Computed values

According to DFT (PBEsol), NiLaAs [#109] (on the lattice of LaPtAs) has a lowest Γ-point phonon frequency excluding acoustic modes (imaginary reported as negative) of 63.91 cm⁻¹.

According to r2SCAN meta-GGA, Rb2SBr4I2 [#12] (remark: without LO-TO splitting) has an ω_max(Γ) of 287 cm⁻¹.

At the HSE06+D3 level, LaBrI2 [#63] shows a lowest Γ-point phonon frequency excluding acoustic modes (imaginary reported as negative) of 44.72 cm⁻¹.

At the DFT (PBEsol) level, PtRhIrNb [#47] shows an intrinsic resistivity at 300 K of 15.5 μΩ-cm.

At the HISS level, Pt4MoV [#47] shows a density of states N(E) averaged over approximately EF ± 0.2 eV of 0.407 states/eV per atom.

According to DFT (PBEsol), Ag3BaGe [#107] (on the lattice of BaAg3Pb) has a mean nearest-neighbour distance of 2.863 Å and a mean Ge-site bond distance (CN = 5) of 2.698 Å.

At the HSE06+D3(BJ) level, rhombohedral tungsten disulfide (-1.2% biaxial strain in the (0001) plane) shows a calculated band gap of 1.61 eV. When unstrained WS2 (3R, R3m) is measured, the optical gap is 2.07 eV.

According to DFT (PBEsol), ordered Mg0.4Zn0.6Se [#139] has a density of states N(E) averaged over approximately EF ± 0.2 eV of 0.205 states/eV per atom, a GH of 41.19 GPa, an E_Hill of 104.1 GPa, an elastic stiffness coefficient c11 of 127.9 GPa, an elastic stiffness coefficient c12 of 48.33 GPa and an elastic stiffness coefficient c13 of 45.44 GPa.